Computed values

* Sr2GaVO6 [Fm-3m, cubic]: r2SCAN zz component of the Sr electric-field-gradient tensor in its principal axis system 0.00 ×10²¹ V/m², zz component of the Ga electric-field-gradient tensor in its principal axis system 0.00 ×10²¹ V/m², zz component of the V electric-field-gradient tensor in its principal axis system 0.00 ×10²¹ V/m², zz component of the O electric-field-gradient tensor in its principal axis system 5.87 ×10²¹ V/m², asymmetry parameter of the electric field gradient at O 0.00, absolute value of eQV_zz/h at the oxygen nucleus 3.63 MHz